Simulation summary

* hexagonal AlB₂ in P6/mmm, hexagonal, -1% uniaxial strain along [0001]: OFR2 V/N 8.5 Å³ per atom
* orthorhombic Ca₂In₂I₅Cl in Amm2, orthorhombic: DFT (PBEsol) V/N 35.7 Å³ per atom
* NiCuIn4 in P4/mmm: HSE12s+SOC computed Eg 0.00 eV
* WNi3 in I4/mmm: DFT (r2SCAN) ab-plane electron-phonon resistivity at room temperature 16.48 micro-ohm cm, ρph(300 K) along c 54.95 micro-ohm cm, electron-phonon coupling constant λ 0.398, conduction-electron mean free path at room temperature 5.596 nm
* CsRb3Au2HCl in Pm: HISS hole eff. mass (directional harmonic avg.) 0.936 m₀, shear modulus (VRH average) 5.61 GPa, VRH-averaged elastic modulus E 14.32 GPa, frequency of the highest optical mode at Γ in the computed cell 474.3 cm⁻¹, formation energy referenced to the P2/m phases of Cs₄Au₂HCl and Rb₄Au₂HCl 1.175 meV atom⁻¹, Poisson's ratio (Hill) 0.276
* trigonal PdAu₂InSb in P3m1, trigonal: MACE-MPA-0 (machine-learned potential) (remark: doubtful: it relaxed to a cell whose proportions differ from the given one's by over 8%; without LO-TO splitting) maximum zone-center phonon frequency (no LO-TO splitting) 119 cm⁻¹
* tetragonal In₄P₂AsSb in P-4m2, tetragonal: PET-OMAD-S (machine-learned potential) enthalpy of formation -0.14 eV/atom
* monoclinic Cu₂GeS₃ in Cc, monoclinic, +0.8% uniaxial strain along [001]: HISS V/N 18.5 Å³ per atom
* rhombohedral MgAl₂HfO₆ in R3, rhombohedral: hybrid DFT (HSE06) computed Eg 6.94 eV
* Ga2B2AsP3 in Pm: r2SCAN+SOC computed smallest direct gap 0.778 eV
* tetragonal FeGa₂Se₄ in I-4, tetragonal: PET-OMat-S (machine-learned potential) (remark: without LO-TO splitting) maximum zone-center phonon frequency (no LO-TO splitting) 234 cm⁻¹
* Cu2Sb in P63/mmc: MACE-MPA-0 (machine-learned potential) enthalpy of formation 0.17 eV/atom; vs measured: Cu2Sb (P4/nmm): formation enthalpy -11.7 kJ/mol (298 K)